DFT results

[PBEsol] (100) layered perovskite Sr₂RuO₄ surface, t_film = 9.6 Å: surface energy = 1.19 J/m²
[MACE-MPA-0+D3(BJ) (machine-learned potential)] (112̄0) CrN₂ surface (P6̄m2), t_film = 5.4 Å: surface energy = 2.73 J/m²
[PBEsol] (100) AcZn₂VN₄ surface (I4̄2m), t_film = 13.4 Å: surface energy = 1.34 J/m²
[WC] (110) YSc₄ surface (I4/m), t_film = 15.5 Å (remark: doubtful: it includes the strain energy of another functional's geometry): surface energy = 1.31 J/m²
[optB88-vdW] Ir2Rh (I41/amd), (001) surface, 17.2 Å film (remark: doubtful: it includes the strain energy of another functional's geometry): surface energy = 2.92 J/m²
[HSE12] (110) Fr₂Te₃ surface (Cmc2₁), t_film = 13.9 Å (remark: doubtful: it includes the strain energy of another functional's geometry): surface energy = 0.10 J/m²
[MS-B86bl] Na4TlI5 (Immm), (010) surface, 13.2 Å film (remark: doubtful: it includes the strain energy of another functional's geometry): surface energy = 0.03 J/m²
[HSE06] (100) TiAg₄ surface (I4/m), t_film = 12.8 Å (remark: doubtful: it includes the strain energy of another functional's geometry): surface energy = 1.54 J/m²
[PBEsol] (112̄0) LaPtPdIn surface (R3m), t_film = 9.2 Å: surface energy = 1.18 J/m²
[HSE06] (100) Ni₇Al surface (I4/mmm), t_film = 7.0 Å (remark: doubtful: it includes the strain energy of another functional's geometry): surface energy = 1.95 J/m²
[r2SCAN] (100) ordered In₀.₄Ga₀.₄Al₀.₂As surface (I4̄m2), t_film = 8.2 Å: surface energy = 0.66 J/m²
[HSEsol] (101̄0) Zr₃Mn₃Ge₂Si surface (P6̄2m), t_film = 5.7 Å (remark: doubtful: it includes the strain energy of another functional's geometry): surface energy = 2.45 J/m²
[LDA] (100) TlSe-type In₀.₅Ga₀.₅Se surface, t_film = 12.2 Å: surface energy = 0.26 J/m²
[SCAN+rVV10] (112̄0) Sr₂ScBiO₆ surface (R3̄), t_film = 11.6 Å (remark: doubtful: it includes the strain energy of another functional's geometry): surface energy = 1.38 J/m²
[HSE06] La2CuSn6 (Amm2), (010) surface, 6.7 Å film (remark: doubtful: it includes the strain energy of another functional's geometry): surface energy = 0.83 J/m²
[r2SCAN] Ta4ZnGaC2 (P-6m2), (11-20) surface, 6.2 Å film: surface energy = 2.71 J/m²
[PET-OMAD-S (machine-learned potential)] (0001) hcp Ca surface (P6₃/mmc), t_film = 12.8 Å: surface energy = 0.40 J/m²
[EAM (force field)] TiTa2W2Mo4 (C2/m), (100) surface, 19.2 Å film: surface energy = 2.66 J/m²
[PBEsol] (110) AuInSb surface (F4̄3m), t_film = 9.4 Å: surface energy = 0.49 J/m²
[HSE06] (100) CoPd₂ surface (C2/m), t_film = 9.7 Å (remark: doubtful: it includes the strain energy of another functional's geometry): surface energy = 1.47 J/m²
[LDA] (112̄0) ordered BaZnSi₀.₅Sn₀.₅ surface (P6̄m2), t_film = 6.7 Å (remark: doubtful: it includes the strain energy of another functional's geometry): surface energy = 1.00 J/m²
[PBEsol] (001) La₃NPSb surface (P2₁/m), t_film = 9.2 Å: surface energy = 0.67 J/m²
[AM05] (112̄0) ordered Mg₀.₂₅Cd₀.₇₅S₀.₅Se₀.₅ surface (R3m), t_film = 10.5 Å (remark: doubtful: it includes the strain energy of another functional's geometry): surface energy = 0.40 J/m²
[r²SCAN+SOC] Sc3SeS2 (Immm), (100) surface, 3.7 Å film (remark: doubtful: it includes the strain energy of another functional's geometry): surface energy = 0.99 J/m²